Sn$_3$CdSe$_4$ [R$\bar{3}$m] (ordered, space group R3m, 25% unlike pairs) was studied in DFT (PBEsol), where its formation energy equals -0.45 eV per atom.
ordered FeSi$_{0.5}$Ge$_{0.5}$ [P2$_1$] was studied in DFT (PBEsol), where its formation energy equals -0.39 eV per atom.
Within vdW-DF2, VHf$_4$SSe$_9$ [P3m1] (remark: doubtful: it includes the strain energy of another functional's geometry) is found to have a formation energy of -1.20 eV per atom.
Y$_4$SeTe$_2$ [R$\bar{3}$m] was studied in hybrid DFT (HSE06), where its formation energy equals -1.43 eV per atom.
Within SevenNet-l3i5 (machine-learned potential), Lu$_2$O$_2$Se [P$\bar{3}$m1] is found to have a formation energy of -3.15 eV per atom.
Within DFT (LDA), WMo2S6 [P-6m2] (remark: doubtful: it includes the strain energy of another functional's geometry) is found to have a formation energy of -1.07 eV per atom.
Within DFT (PBEsol), CaIrSn2 [Cmcm] is found to have a formation energy of -0.62 eV per atom.
Within hybrid DFT (HSE06), Ag$_5$Y$_2$Si$_2$ [P4/mmm] is found to have a formation energy of -0.22 eV per atom.
Within PET-OMat-S (machine-learned potential), GaNiAgSc [P$\bar{6}$m2] is found to have a formation energy of -0.40 eV per atom.
PtLi$_2$Sr [Cmcm] was studied in DFT (LDA), where its formation energy equals -0.47 eV per atom.
Within MACE-MPA-0 (machine-learned potential), Dy2FeRu3Si4 [C222] is found to have a formation energy of -0.85 eV per atom.
Within DFT (PBEsol), ordered Hf$_{0.25}$Zr$_{1.75}$BN [Cm] is found to have a formation energy of -1.39 eV per atom.
Within SevenNet-0 (machine-learned potential), ordered SrZr$_{0.5}$Ti$_{0.5}$O$_3$ [P2$_1$/c] is found to have a formation energy of -3.22 eV per atom.
Within DFT (LDA), PbSnZn2S4 [R3m] is found to have a formation energy of -0.58 eV per atom.
PtWTiSi$_3$ [Amm2] was studied in RPA@r2SCAN (remark: doubtful: it includes the strain energy of another functional's geometry), where its formation energy equals -0.24 eV per atom.
Within rSCAN, ψ-In$_2$Au$_3$ (remark: doubtful: it includes the strain energy of another functional's geometry) is found to have a formation energy of -0.20 eV per atom.
Within PET-MAD-S 1.6 (machine-learned potential), Rh$_3$Ti$_2$ [Immm] is found to have a formation energy of -0.80 eV per atom.
NbMn8Co3 [P3m1] was studied in DFT (PBEsol), where its formation energy equals 0.05 eV per atom.
Within DFT (r2SCAN), Cd$_4$PbTe$_5$ [I4/mmm] is found to have a formation energy of -0.40 eV per atom.
AuPd$_2$Sr$_4$ [R3m] (ordered, space group R3m, 75% unlike pairs) was studied in DFT (r2SCAN), where its formation energy equals -0.56 eV per atom.
Within DFT (r2SCAN), Ni$_3$Rh$_2$ [Immm] (remark: doubtful: it includes the strain energy of another functional's geometry) is found to have a formation energy of 0.03 eV per atom.
TiFeGa [I4mm] was studied in PET-OMat-S (machine-learned potential), where its formation energy equals -0.33 eV per atom.
Within DFT (PBEsol), MnCu2Sb [Fm-3m] is found to have a formation energy of 0.25 eV per atom.
InGeTe$_2$ [Fd$\bar{3}$m] was studied in WC (remark: doubtful: it includes the strain energy of another functional's geometry), where its formation energy equals -0.20 eV per atom.